[PBEsol] Zr-Pd-Ag compound ZrPdAg (space group No. 129): formation energy = -0.38 eV per atom
[r2SCAN] Y2AuPd (space group Fm-3m): formation energy = -0.91 eV per atom
[AM05] Sr-Ni-Cu compound SrNiCu2 (space group No. 160): formation energy = 0.00 eV per atom
[r2SCAN] yttrium gallium fluoride (YGaF6) (space group No. 225): formation energy = -3.66 eV per atom
[PBEsol] Al2Ga3P3Sb2 (space group No. 44): formation energy = -0.30 eV per atom
[r2SCAN] Al2Ga2NSb3 (space group No. 160): formation energy = -0.01 eV per atom
[GAM] MgHg4SeTe4 (space group Imm2): formation energy = -0.15 eV per atom
[OFR2] Ba-Ca-Zn compound BaCaZn (space group No. 123) (remark: doubtful: it includes the strain energy of another functional's geometry): formation energy = -0.11 eV per atom